{"compound": "titanium-doped HfO2 in the polar Pca2_1 phase, Ti on 6.25% of cation sites", "system": "film orientation (001), biaxial strain -1%, one Hf30Ti2O64 SQS, switching path: uniform, via tetragonal", "method": "GGA-PBEsol", "remark": "not checked against measurements", "polarization switching barrier [meV per formula unit]": 83.8, "ΔE between final and initial polarization states, E_final − E_initial, with dopants kept on their original sites [meV per formula unit]": 2.0, "half the switched polarization along c [μC cm⁻²]": 58.2}
{"compound": "wurtzite GaN co-doped with Ca (16.7% of cation sites) and Si (16.7% of cation sites)", "system": "unstressed, one Ga32Ca8Si8N48 SQS, uniform polarity inversion across the flat-layer hexagonal state", "method": "HSE06 on r²SCAN+rVV10 geometries", "remark": "not checked against measurements", "polarization switching barrier [meV per formula unit]": 420.6}
{"compound": "charge-compensated Al/Si co-doped polar orthorhombic Hf0.5Zr0.5O2 (Pca2_1) with Al on 6.25% and Si on 3.12% of cation sites and vacancies on 1.56% of O sites", "system": "σ = 0, Zr15Hf14Al2SiO63 SQS (one configuration), lowest path found for P reversal of 32 f.u., no constraint on the path", "method": "r²SCAN+rVV10", "remark": "not checked against measurements; the polar phase is strongly distorted", "polarization switching barrier [meV per formula unit]": 19.5}
{"compound": "polar orthorhombic (Pca21) Hf0.5Zr0.5O2 with Cd on 9.38% of the cation sites and compensating vacancies on 4.69% of the O sites", "system": "σ = 0, Zr15Hf14Cd3O61 SQS (one configuration), lowest path found for P reversal of 32 f.u., no constraint on the path", "method": "r²SCAN+rVV10", "remark": "not checked against measurements; the polar phase is strongly distorted; a more distorted form of the stress-free polar phase is lower; the saddle is unconfirmed", "polarization switching barrier [meV per formula unit]": 77.9}
{"compound": "polar orthorhombic (Pca21) ZrO2 with Al on 6.25% of the cation sites and compensating vacancies on 1.56% of the O sites", "system": "stress-free, one quasi-random Zr30Al2O63 cell, uniform polarization reversal with oxygen crossing the cation planes, through Pbcm", "method": "DFT-LDA", "remark": "not checked against measurements", "polarization switching barrier [meV per formula unit]": 122.1, "ΔE between final and initial polarization states, E_final − E_initial, with dopants kept on their original sites [meV per formula unit]": 14.6, "half the switched polarization along c [μC cm⁻²]": 72.3}
{"compound": "polar orthorhombic ZrO2 (space group Pca2_1) with 6.25% of the cations replaced by Ga and 6.25% by Ta", "system": "fully relaxed at zero stress, one Zr28Ga2Ta2O64 special quasirandom structure, uniform switching path that exchanges the polar and spacer layers", "method": "HSE06 on r²SCAN+rVV10 geometries", "remark": "not checked against measurements; the band's highest image may be no saddle; may be too low, as this method's own top may lie elsewhere; another path to the same state is lower", "polarization switching barrier [meV per formula unit]": 13.3}
{"compound": "polar orthorhombic (Pca21) HfO2 with Gd on 3.12% of the cation sites, Sc on 3.12% of the cation sites and compensating vacancies on 1.56% of the O sites", "system": "stress-free, one quasi-random Hf30GdScO63 cell, uniform polarization reversal through the tetragonal structure", "method": "r²SCAN", "remark": "not checked against measurements", "polarization switching barrier [meV per formula unit]": 67.7, "ΔE between final and initial polarization states, E_final − E_initial, with dopants kept on their original sites [meV per formula unit]": 11.6, "half the switched polarization along c [μC cm⁻²]": 48.2}
{"compound": "Pca2₁ HfO2 with 3.12% Sc on cation sites and 1.56% F on anion sites", "system": "fully relaxed at zero stress, one Hf31ScO63F special quasirandom structure, uniform switching path that exchanges the polar and spacer layers", "method": "r²SCAN+rVV10", "remark": "not checked against measurements; another path to the same state is lower", "polarization switching barrier [meV per formula unit]": 98.0}
{"compound": "wurtzite-type AlN with scandium substituted on 8.33% of the cation sites", "system": "(0001) layer, +1% biaxial strain, one quasi-random Al44Sc4N48 structure, lowest polarization-inversion path found with no constraint on the path, 48 formula units", "method": "DFT-LDA", "remark": "not checked against measurements", "polarization switching barrier [meV per formula unit]": 80.8}
{"compound": "wurtzite GaN co-doped with Ca (8.33% of cation sites) and Ta (4.17% of cation sites)", "system": "unstressed, one Ga42Ca4Ta2N48 SQS, uniform polarity inversion across the flat-layer hexagonal state", "method": "HSE06 on r²SCAN+rVV10 geometries", "remark": "not checked against measurements", "polarization switching barrier [meV per formula unit]": 379.7}
{"compound": "polar orthorhombic (Pca21) Hf0.5Zr0.5O2 with Ga on 18.8% of the cation sites and compensating vacancies on 4.69% of the O sites", "system": "zero external stress, single Hf13Zr13Ga6O61 SQS cell, concerted ferroelectric switching by O migration across the cation layers via Pbcm", "method": "DFT-LDA", "remark": "not checked against measurements", "polarization switching barrier [meV per formula unit]": 144.6, "ΔE between final and initial polarization states, E_final − E_initial, with dopants kept on their original sites [meV per formula unit]": 2.1, "half the switched polarization along c [μC cm⁻²]": 85.7}
{"compound": "carbon-doped HfO2 in the polar Pca2_1 phase, C on 3.12% of cation sites", "system": "σ = 0, Hf31CO64 SQS (one configuration), lowest path found for P reversal of 32 f.u., no constraint on the path", "method": "r²SCAN", "remark": "not checked against measurements", "polarization switching barrier [meV per formula unit]": 72.5}